DFT results

## IrRuV2 [Immm, orthorhombic]
r2SCAN results
net magnetic moment: 0.00 μB per atom

## Ni2Sb2ScY [Pm, monoclinic]
r2SCAN results
volume: 19.9 Å³ per atom

## C13H13F3N2O4S [P-1]
r²SCAN+rVV10 results
mean electron effective mass: 4.10 electron masses

## Ni4Nb2O9 [Pbcn]
r²SCAN+U results
mean Bader charge (Ni): 1.35 e
mean Bader charge (Nb): 2.83 e
mean Bader charge (O): -1.23 e

## Cl14Cs6Mn3 [P3, trigonal]
r²SCAN+U+rVV10 results
nearest neighbours (Mn–Cl): 2.30 Å
nearest neighbours (Cs–Cl): 3.34 Å

## Pb2Y [Cmcm, orthorhombic]
r2SCAN results
permittivity at 633 nm (ε1): -7.0
permittivity at 633 nm (ε2): 18

## Eu2InNbO6 [P21/c, monoclinic]
r2SCAN results
mean Bader charge (Eu): 1.68 e
mean Bader charge (In): 1.97 e
mean Bader charge (Nb): 2.74 e
mean Bader charge (O): -1.34 e

## Cl6IrK [C2/c, monoclinic]
r²SCAN+rVV10 results
formation energy: -1.04 eV per atom

## Cu2PdSeTe2 [C2/m, monoclinic]
r2SCAN results
interband ε2 (3 eV): 4.1
interband ε2 (5 eV): 6.5

## NiO6PaSr2 [C2/m, monoclinic]
r²SCAN+U results
electrons per atom (filled shells, O 2p): 4.9
band centre from the valence band top (filled shells, O 2p): -2.70 eV

## GeHoPt [Pnma, orthorhombic]
r2SCAN results
interband ε2 (0.5 eV): 28
interband ε2 (0.75 eV): 24
interband ε2 (1 eV): 21
interband ε2 (1.25 eV): 16
interband ε2 (1.5 eV): 18
interband ε2 (2 eV): 14

## Bi2CuHf6 [P-62m, hexagonal]
r2SCAN results
reflectance (450 nm): 45 %
reflectance (550 nm): 48 %
reflectance (633 nm): 50 %
reflectance (650 nm): 51 %

## AsGdO [Imm2, orthorhombic]
r2SCAN results
formation energy: -2.48 eV per atom

## Ga3NiSr2Zn4 [P-4m2, tetragonal]
r2SCAN results
permittivity at 633 nm (ε1): -3.9
permittivity at 633 nm (ε2): 16

## KCoIrCl6 [C2]
r²SCAN+U+rVV10 results
energy above hull: 25 meV/atom
density: 3.64 g/cm³
formation energy with spin-orbit coupling: -1.150 eV/atom

## Ba2Te3 [P-1, triclinic]
r²SCAN+rVV10 results
bulk over shear modulus: 2.89
longitudinal sound speed: 2.83 km/s
transverse sound speed: 1.38 km/s
mean sound speed: 1.55 km/s
Debye temperature: 133 K
minimum lattice thermal conductivity: 0.26 W/(m K)

## CaK4O12Pu3 [Im-3m, cubic]
r²SCAN+U results
mean Bader charge (K): 0.86 e
mean Bader charge (Ca): 1.63 e
mean Bader charge (Pu): 2.69 e
mean Bader charge (O): -1.09 e

## P2S3Sc6Se [C2/m, monoclinic]
r2SCAN results
bulk modulus: 98 GPa

## AuF [Pnma, orthorhombic]
r²SCAN+rVV10 results
bulk modulus: 49 GPa

## C8H12N2O6 [P21/c, monoclinic]
r²SCAN+rVV10 results
mean electron effective mass: 8.10 electron masses

## AuBr2Cl3Rb6 [C2/m, monoclinic]
r²SCAN+rVV10 results
electron mass (along b): 0.42 m_e
electron mass (along c): 1.9 m_e
electron mass (normal to the bc plane): 10 m_e

## Ba4GaZn2 [R-3m, rhombohedral]
r2SCAN results
plasma frequency: 2.24 eV
rms Fermi velocity: 3.05 ×10⁵ m/s
resistivity times mean free path: 32.9 ×10⁻¹⁶ Ω m²
lowest plasma frequency: 2.10 eV
highest plasma frequency: 2.31 eV
resistivity times mean free path along best axis: 30.9 ×10⁻¹⁶ Ω m²

## CaRh2Zr [P4/mmm, tetragonal]
r2SCAN results
width of hyperbolic range: 0.00 eV
mean interband ε2 from 800 to 2500 nm: 39

## Ba2BiInSb [P21/m, monoclinic]
r²SCAN+rVV10 results
interband ε2 (0.5 eV): 8.2
interband ε2 (0.75 eV): 6.8
interband ε2 (1 eV): 3.6
interband ε2 (1.25 eV): 4.4
interband ε2 (1.5 eV): 6.1
interband ε2 (2 eV): 10

## Al4SnS7 [Pmn21]
r2SCAN results
mean Bader charge (Al): 2.35 e
mean Bader charge (Sn): 1.13 e
mean Bader charge (S): -1.50 e

## Pb4MgTiNb2O12 [Pmm2]
r2SCAN results
distance to the next valence band: 0.25 eV

## Cu3Zn5 [Cmmm]
r2SCAN results
interband ε2 (3 eV): 16
interband ε2 (5 eV): 4.9

## Ta2Mo [I4/mmm]
r2SCAN results
resistivity times mean free path along worst axis: 11.9 ×10⁻¹⁶ Ω m²

## B6Co2NiY2 [Cmmm, orthorhombic]
r2SCAN results
reflectance (450 nm): 50 %
reflectance (550 nm): 54 %
reflectance (633 nm): 58 %
reflectance (650 nm): 58 %

## In3Ni2PtY3 [P-62m, hexagonal]
r2SCAN results
volume: 20.8 Å³ per atom

## Br5Ca2Fr3I2 [I4/mmm, tetragonal]
r²SCAN+rVV10 results
quadrupole coupling size (I): 113 MHz
highest NQR line (I): 34.0 MHz

## Fe3Ti2Zr [P4/mmm, tetragonal]
r2SCAN results
field gradient Vzz (Zr): -3.69 ×10²¹ V/m²
field gradient's asymmetry (Zr): 0.00
quadrupole coupling size (Zr): 15.7 MHz
highest NQR line (Zr): 4.72 MHz
field gradient Vzz (Ti): 0.23 ×10²¹ V/m²
field gradient's asymmetry (Ti): 0.00